First-principles data

Compound	Space group	Case	Theory	Remark	Substitution energy [eV]
HfZrTiN₃	P3m1, no. 156	B_N (next to 3 Hf and 3 Zr), sublattice concentration 1/12	MACE-MPA-0 (machine-learned potential)	-	2.0
Ti₂HfCN₂	P3m1, no. 156	Nb_Hf, sublattice concentration 1/4	vdW-DF2	doubtful: it includes the strain energy of another functional's geometry	1.1